Computed values

[rev-vdW-DF2] α-cristobalite SiO2(101) with 4.9 single silanols per nm², band of the symmetric Ga-C stretch of CH3 bonded to Ga (mixed with the motion of the slab's own bonds; 2 modes per cell) at the reacting site after the step O-H* + GaMe3 → O-GaMe2* + CH4, 1.6 nm² cell (remark: the product may have lower forms): ⟨d⟩ of the stretching bonds = 1.956 Å